Relaxed structures from a DFT study of Sn on In's site at the P core of the 90° Shockley partial in InP (F-43m)

They can include metastable forms and reference structures, such as a clean host or a free molecule. Learned potentials proposed many of the starting structures, and made any amorphous part.

The defect in the dipole's cell (In287P288Sn, charge +1), relaxed in r2SCAN:
576
Lattice="20.4103 -20.5032 0.021 22.9027 20.5032 -0.0398 0 0 16.707" pbc="T T T"
P 11.419 -10.673 0.025
P 21.138 -7.261 0.002
P 28.302 -7.265 0.001
In 8.952 -6.366 0.016
In 23.546 -6.398 0
In 30.7 -6.434 0.022
P 30.781 -3.863 0.01
P 37.691 -3.93 -0.006
P 8.852 -3.812 0.014
P 23.695 -3.836 -0.004
In 3.965 -2.978 0.006
In 18.93 -2.985 -0.003
P 19.365 -0.452 -0.009
In 1.105 0.428 0.003
In 8.183 0.407 0.036
P 36.881 2.948 -0.011
P 22.072 2.99 -0.011
In 17.375 3.899 -0.006
In 24.486 3.867 -0.014
P 17.44 6.443 0.004
P 24.598 6.422 -0.007
P 31.882 6.362 0.04
In 34.306 7.249 -0.006
In 19.831 7.28 -0.005
In 27.017 7.269 -0.001
P 12.646 9.789 -0.014
P 19.841 9.832 0.002
P 27.053 9.829 -0.006
In 15.039 10.619 0.031
In 22.236 10.693 -0.009
In 29.471 10.688 0.007
P 29.441 13.249 -0.015
P 22.183 13.253 -0.015
In 17.388 14.017 -0.006
In 24.589 14.105 -0.021
P 3.527 -0.441 0.067
In 31.857 3.787 0.109
P 15.003 13.172 0.087
In 14.545 0.593 0.195
In 33.184 -3.096 0.291
P 33.949 -0.611 0.917
In 12.054 0.595 1.463
P 36.037 -0.651 1.733
P 12.754 -3.719 1.928
In 12.674 -6.296 2.03
P 30.052 -0.499 2.004
In 25.387 0.447 1.99
In 40.849 0.467 2.01
P 11.424 3.038 2.013
In 6.756 3.896 2.031
In 13.786 3.94 2.046
In 9.064 7.279 2.029
In 23.229 17.51 2.05
P 17.631 -17.497 2.078
In 20.051 -16.639 2.091
P 19.914 -14.09 2.091
P 27.081 -14.061 2.066
In 15.032 -13.265 2.094
In 22.324 -13.237 2.09
P 15.036 -10.689 2.094
P 22.285 -10.682 2.087
P 29.446 -10.681 2.077
In 31.856 -9.905 2.087
In 10.215 -9.761 2.115
In 17.465 -9.823 2.094
In 24.686 -9.821 2.088
P 31.84 -7.364 2.093
P 17.517 -7.258 2.099
P 24.72 -7.265 2.086
P 10.233 -7.177 2.102
In 19.944 -6.404 2.092
In 27.118 -6.423 2.085
P 27.225 -3.863 2.076
P 5.222 -3.815 2.105
P 20.099 -3.844 2.096
In 36.514 -3.191 2.108
In 22.522 -2.967 2.079
In 29.619 -3.042 2.094
In 7.647 -2.915 2.14
In 15.281 -2.928 2.058
P 15.906 -0.441 2.117
P 22.948 -0.427 2.057
In 4.783 0.432 2.13
In 18.279 0.425 2.107
P 4.391 2.977 2.069
P 18.506 2.983 2.082
P 25.707 2.994 2.062
In 35.526 3.712 2.062
In 28.157 3.828 2.071
In 20.898 3.853 2.082
P 35.511 6.305 2.075
P 21.004 6.411 2.085
P 28.241 6.394 2.081
P 13.839 6.475 2.081
In 30.671 7.246 2.129
In 16.244 7.259 2.093
In 23.403 7.281 2.084
P 16.244 9.807 2.115
P 23.436 9.841 2.082
P 30.705 9.824 2.095
In 18.635 10.654 2.092
In 25.846 10.699 2.081
P 18.586 13.211 2.09
P 25.812 13.26 2.071
In 20.972 14.081 2.076
In 28.229 14.128 2.076
P 20.837 16.646 2.055
P 22.83 20.058 2.054
In 34.22 -6.554 2.222
P 33.026 2.88 2.25
P 7.234 -0.377 2.253
P 34.16 -4.008 2.414
In 32.343 0.416 2.659
P 12.319 -0.419 3.855
In 28.829 0.428 4.038
Sn 37.089 0.409 3.993
In 11.646 -2.884 4.088
P 26.447 -0.439 4.129
P 39.557 -0.423 4.055
In 1.138 0.441 4.149
P 14.922 2.973 4.119
P 7.874 3.104 4.141
In 39.327 3.839 4.129
In 10.266 3.938 4.111
P 10.254 6.48 4.119
P 24.438 16.649 4.141
In 19.636 17.499 4.134
P 21.23 -17.515 4.18
In 23.635 -16.657 4.182
P 16.271 -14.113 4.179
P 23.507 -14.105 4.179
In 25.903 -13.25 4.172
In 18.7 -13.248 4.178
P 11.422 -10.681 4.194
P 18.674 -10.69 4.177
P 25.853 -10.699 4.174
In 28.249 -9.874 4.169
In 13.835 -9.765 4.172
In 21.09 -9.832 4.176
P 21.139 -7.274 4.175
P 28.246 -7.331 4.175
P 13.862 -7.184 4.151
In 30.657 -6.598 4.188
In 16.312 -6.364 4.183
In 23.543 -6.403 4.172
In 9.032 -6.236 4.193
P 30.637 -4.072 4.167
P 37.708 -3.925 4.206
P 16.432 -3.802 4.19
P 23.685 -3.847 4.166
P 9.066 -3.631 4.198
In 3.942 -2.99 4.184
In 18.899 -2.964 4.178
In 26.088 -2.986 4.162
P 3.536 -0.447 4.174
P 19.363 -0.433 4.234
In 14.716 0.4 4.194
In 21.792 0.437 4.176
P 29.353 2.948 4.182
P 36.861 2.946 4.15
P 22.087 2.988 4.165
In 17.31 3.829 4.162
In 24.502 3.858 4.154
P 17.407 6.389 4.18
P 24.615 6.421 4.164
P 31.876 6.357 4.242
In 19.801 7.247 4.172
In 34.304 7.239 4.162
In 12.652 7.285 4.169
In 27.032 7.284 4.166
P 12.638 9.826 4.174
P 19.827 9.805 4.177
P 27.079 9.852 4.164
In 15.047 10.605 4.212
In 22.222 10.675 4.171
In 29.501 10.736 4.175
P 22.175 13.236 4.163
P 29.51 13.316 4.158
In 17.396 14.013 4.19
In 24.579 14.092 4.157
In 31.836 3.784 4.325
P 15.023 13.149 4.265
In 8.359 0.587 4.38
In 32.919 -3.132 4.493
P 32.251 -0.641 5.128
In 10.847 0.587 5.654
P 30.174 -0.631 5.951
P 36.122 -0.501 6.124
In 29.578 -3.127 6.239
In 25.358 0.462 6.246
In 40.83 0.451 6.179
P 11.43 3.037 6.175
In 20.888 3.84 6.249
In 13.82 3.855 6.222
In 28.124 3.859 6.245
P 13.833 6.413 6.239
P 35.561 6.398 6.246
In 9.066 7.275 6.221
P 25.803 13.243 6.243
In 20.974 14.088 6.248
In 28.218 14.106 6.24
P 20.835 16.656 6.228
In 23.228 17.52 6.226
P 22.846 20.072 6.186
P 17.608 -17.51 6.271
In 20.035 -16.653 6.269
P 19.903 -14.1 6.271
P 27.081 -14.066 6.274
In 15.076 -13.219 6.271
In 22.315 -13.248 6.268
P 15.053 -10.657 6.255
P 22.277 -10.691 6.267
P 29.448 -10.68 6.261
In 31.852 -9.881 6.289
In 10.217 -9.765 6.281
In 17.481 -9.812 6.264
In 24.676 -9.829 6.259
P 17.53 -7.255 6.256
P 24.705 -7.275 6.263
P 31.843 -7.337 6.3
P 10.232 -7.181 6.278
In 27.106 -6.452 6.265
In 19.954 -6.403 6.261
In 12.673 -6.299 6.263
P 27.188 -3.897 6.262
P 5.202 -3.845 6.262
P 20.106 -3.848 6.255
P 12.742 -3.716 6.269
In 36.513 -3.083 6.271
In 22.528 -2.976 6.258
In 7.615 -2.922 6.264
In 15.249 -2.912 6.3
P 6.992 -0.434 6.315
P 22.955 -0.437 6.262
In 4.625 0.427 6.295
In 18.121 0.431 6.308
P 4.382 2.983 6.257
P 18.483 2.977 6.255
P 25.689 3.005 6.253
In 35.621 3.845 6.306
In 6.758 3.887 6.257
P 20.999 6.401 6.258
P 28.231 6.417 6.262
In 16.228 7.241 6.271
In 23.401 7.267 6.251
In 30.658 7.272 6.307
P 16.24 9.793 6.298
P 23.433 9.828 6.256
P 30.701 9.842 6.27
In 18.634 10.638 6.267
In 25.844 10.683 6.252
P 18.596 13.194 6.271
In 34.234 -6.536 6.37
P 15.66 -0.376 6.417
P 33.207 2.951 6.428
P 34.19 -3.984 6.487
In 33.814 0.483 6.821
P 10.572 -0.437 8.03
In 29.123 0.437 8.195
In 37.374 0.425 8.183
In 25.895 -13.202 8.346
P 25.871 -10.653 8.349
In 28.275 -9.822 8.346
P 13.895 -7.23 8.327
In 16.336 -6.394 8.35
P 16.485 -3.842 8.345
P 23.694 -3.837 8.349
In 26.099 -2.96 8.344
In 11.271 -2.904 8.26
P 19.365 -0.452 8.345
P 39.744 -0.458 8.285
P 26.642 -0.432 8.261
In 21.767 0.442 8.329
P 7.932 2.981 8.323
P 22.072 2.99 8.343
P 29.388 2.978 8.312
P 15 3.106 8.335
In 10.293 3.892 8.275
In 17.375 3.899 8.348
In 24.486 3.867 8.34
In 39.298 3.869 8.332
P 10.253 6.44 8.301
P 24.598 6.422 8.347
In 12.654 7.246 8.326
In 19.831 7.279 8.35
In 34.306 7.252 8.346
P 12.646 9.79 8.34
P 27.053 9.829 8.348
In 22.236 10.692 8.344
P 29.441 13.249 8.339
P 22.184 13.252 8.339
In 24.59 14.104 8.332
P 24.454 16.662 8.315
In 19.642 17.486 8.327
P 21.219 -17.521 8.359
In 23.62 -16.656 8.362
P 16.282 -14.083 8.364
P 23.51 -14.098 8.357
In 18.707 -13.231 8.363
P 11.419 -10.671 8.373
P 18.676 -10.673 8.358
In 13.844 -9.798 8.352
In 21.092 -9.82 8.356
P 21.137 -7.261 8.356
P 28.3 -7.266 8.354
In 8.952 -6.366 8.369
In 23.546 -6.398 8.354
In 30.698 -6.436 8.377
P 30.778 -3.867 8.361
P 37.695 -3.93 8.355
P 8.852 -3.812 8.368
In 3.966 -2.978 8.358
In 18.93 -2.985 8.35
P 3.53 -0.441 8.414
In 1.108 0.429 8.356
In 8.184 0.406 8.388
P 36.883 2.944 8.353
P 17.44 6.443 8.358
P 31.882 6.364 8.392
In 27.017 7.269 8.354
P 19.842 9.831 8.359
In 15.039 10.622 8.386
In 29.471 10.687 8.361
P 15.004 13.174 8.443
In 17.389 14.017 8.351
In 14.545 0.593 8.548
In 31.854 3.79 8.473
In 33.176 -3.093 8.643
P 33.934 -0.617 9.237
In 12.054 0.595 9.816
P 36.006 -0.629 10.082
P 12.754 -3.718 10.281
In 25.386 0.447 10.345
P 17.625 -17.504 10.444
In 20.04 -16.643 10.448
P 19.914 -14.092 10.446
P 27.081 -14.061 10.419
In 22.323 -13.238 10.444
P 15.037 -10.683 10.447
P 22.286 -10.683 10.441
P 29.446 -10.681 10.43
In 31.856 -9.903 10.441
In 17.466 -9.82 10.449
In 24.686 -9.821 10.442
P 31.842 -7.362 10.446
P 24.72 -7.266 10.439
In 19.945 -6.402 10.446
In 27.118 -6.423 10.439
In 12.674 -6.296 10.383
P 27.226 -3.864 10.429
In 22.523 -2.966 10.434
In 29.62 -3.042 10.448
In 15.281 -2.927 10.412
P 30.053 -0.5 10.36
P 22.948 -0.426 10.411
In 40.852 0.453 10.399
P 4.391 2.976 10.424
P 11.424 3.038 10.366
P 18.506 2.983 10.436
P 25.708 2.994 10.416
In 35.537 3.728 10.443
In 28.158 3.828 10.427
In 6.756 3.895 10.384
In 13.786 3.941 10.4
In 20.898 3.853 10.436
P 35.509 6.321 10.422
P 21.005 6.411 10.44
P 28.243 6.395 10.435
P 13.839 6.475 10.435
In 9.064 7.279 10.382
In 16.243 7.261 10.447
In 23.403 7.281 10.438
P 23.436 9.841 10.436
P 30.706 9.824 10.449
In 18.634 10.659 10.447
In 25.846 10.699 10.435
P 18.585 13.214 10.449
P 25.812 13.261 10.425
In 20.971 14.082 10.43
In 28.229 14.128 10.43
P 20.839 16.64 10.414
In 23.228 17.51 10.403
P 22.839 20.057 10.398
In 15.031 -13.258 10.454
In 10.216 -9.762 10.468
P 17.518 -7.255 10.453
P 10.233 -7.177 10.455
P 5.221 -3.815 10.459
P 20.1 -3.842 10.45
In 36.51 -3.145 10.456
In 7.647 -2.915 10.494
P 15.905 -0.441 10.47
In 4.781 0.43 10.482
In 18.278 0.426 10.46
In 30.673 7.245 10.486
P 16.243 9.808 10.469
In 34.22 -6.542 10.577
P 7.234 -0.378 10.605
P 33.032 2.886 10.602
P 34.162 -3.999 10.764
In 32.35 0.42 10.998
P 12.317 -0.419 12.208
In 37.089 0.43 12.345
In 11.645 -2.885 12.441
P 39.563 -0.439 12.409
In 28.83 0.429 12.391
P 21.228 -17.518 12.534
In 23.631 -16.659 12.536
P 16.278 -14.101 12.533
P 23.507 -14.106 12.532
In 25.903 -13.251 12.525
In 18.701 -13.242 12.532
P 11.422 -10.677 12.548
P 18.678 -10.684 12.531
P 25.853 -10.699 12.528
In 28.249 -9.874 12.523
In 13.835 -9.762 12.525
In 21.093 -9.829 12.53
P 21.141 -7.271 12.528
P 28.247 -7.331 12.528
P 13.862 -7.18 12.505
In 30.658 -6.597 12.541
In 16.313 -6.362 12.536
In 23.545 -6.402 12.525
In 9.032 -6.237 12.547
P 30.64 -4.071 12.52
P 16.433 -3.8 12.543
P 23.687 -3.846 12.52
In 3.94 -2.99 12.538
In 18.9 -2.964 12.532
In 26.09 -2.985 12.515
P 3.537 -0.448 12.527
P 26.448 -0.438 12.483
In 1.137 0.436 12.503
In 14.715 0.401 12.547
In 21.792 0.437 12.53
P 29.356 2.948 12.536
P 14.922 2.973 12.473
P 22.087 2.989 12.519
P 36.85 2.971 12.503
P 7.875 3.104 12.495
In 17.31 3.83 12.516
In 39.29 3.846 12.483
In 10.266 3.938 12.464
In 24.502 3.859 12.508
P 17.407 6.389 12.533
P 24.616 6.422 12.518
P 10.255 6.48 12.473
In 19.801 7.248 12.526
In 34.307 7.243 12.517
In 12.652 7.286 12.522
In 27.033 7.284 12.52
P 12.639 9.827 12.528
P 19.827 9.806 12.531
P 27.08 9.852 12.518
In 22.222 10.675 12.524
In 29.502 10.736 12.529
P 22.175 13.234 12.517
P 29.51 13.316 12.512
In 17.391 14.04 12.541
In 24.577 14.093 12.511
P 24.437 16.648 12.495
In 19.638 17.524 12.487
P 37.703 -3.903 12.556
P 9.066 -3.632 12.552
P 19.363 -0.433 12.588
P 31.879 6.354 12.596
In 15.047 10.611 12.565
P 15.024 13.154 12.618
In 8.356 0.586 12.734
In 31.843 3.777 12.684
In 32.922 -3.125 12.845
P 32.257 -0.634 13.483
In 10.846 0.587 14.008
P 30.178 -0.63 14.302
P 36.121 -0.5 14.495
In 40.827 0.437 14.492
P 11.429 3.037 14.529
P 22.849 20.073 14.546
P 17.601 -17.516 14.613
In 20.023 -16.656 14.618
P 19.904 -14.102 14.622
P 27.081 -14.067 14.627
In 15.073 -13.213 14.618
In 22.315 -13.248 14.621
P 15.054 -10.651 14.609
P 22.278 -10.691 14.621
P 29.448 -10.681 14.614
In 31.851 -9.881 14.642
In 10.218 -9.767 14.637
In 17.482 -9.809 14.616
In 24.677 -9.829 14.613
P 17.531 -7.252 14.61
P 24.706 -7.275 14.617
P 10.233 -7.181 14.633
In 27.107 -6.451 14.618
In 19.955 -6.401 14.615
In 12.673 -6.299 14.618
P 27.191 -3.896 14.615
P 5.201 -3.844 14.617
P 20.107 -3.847 14.608
P 12.742 -3.716 14.623
In 29.581 -3.124 14.591
In 36.503 -3.052 14.624
In 22.529 -2.975 14.611
In 7.614 -2.922 14.618
P 22.956 -0.437 14.616
In 25.359 0.462 14.599
P 4.381 2.982 14.61
P 18.483 2.977 14.609
P 25.69 3.006 14.607
In 20.888 3.84 14.602
In 6.757 3.886 14.611
In 13.82 3.855 14.576
In 28.126 3.859 14.597
In 35.631 3.853 14.625
P 13.833 6.413 14.592
P 20.999 6.401 14.611
P 28.233 6.417 14.616
P 35.558 6.409 14.607
In 16.227 7.242 14.623
In 9.065 7.274 14.574
In 23.401 7.267 14.605
P 16.239 9.794 14.65
P 23.433 9.828 14.609
P 30.702 9.841 14.624
In 18.632 10.644 14.619
In 25.844 10.683 14.606
P 18.592 13.199 14.618
P 25.802 13.244 14.597
In 20.972 14.09 14.601
In 28.218 14.106 14.594
P 20.833 16.652 14.577
In 23.224 17.522 14.58
P 31.842 -7.338 14.653
In 34.232 -6.535 14.722
In 15.249 -2.912 14.654
P 6.99 -0.435 14.67
In 4.622 0.425 14.651
In 18.121 0.431 14.661
In 30.661 7.27 14.66
P 34.189 -3.986 14.84
P 15.66 -0.376 14.77
P 33.217 2.945 14.785
In 33.844 0.474 15.177
P 10.571 -0.437 16.384
In 29.126 0.437 16.543
In 37.38 0.434 16.498
In 11.271 -2.904 16.614
P 39.746 -0.457 16.624
P 26.644 -0.432 16.614
In 10.292 3.892 16.629
P 21.219 -17.522 16.708
In 23.619 -16.656 16.714
P 16.283 -14.082 16.711
P 23.51 -14.098 16.71
In 18.707 -13.23 16.711
In 25.895 -13.201 16.7
P 18.676 -10.673 16.71
P 25.872 -10.652 16.703
In 13.844 -9.798 16.706
In 21.093 -9.82 16.708
In 28.276 -9.821 16.699
P 13.895 -7.231 16.682
In 16.336 -6.394 16.703
P 16.485 -3.842 16.699
In 26.1 -2.96 16.696
In 21.767 0.442 16.683
P 7.931 2.981 16.676
P 29.389 2.978 16.665
P 15 3.106 16.688
In 39.298 3.87 16.669
P 10.252 6.44 16.655
In 12.654 7.245 16.679
P 24.453 16.662 16.668
In 19.64 17.488 16.671
